Simulation summary

MACE-MPA-0 (machine-learned potential) gives intermetallic TaNi₂In (Fm-3m) a lowest optical phonon at the zone centre (negative if imaginary) of 110.0 cm⁻¹.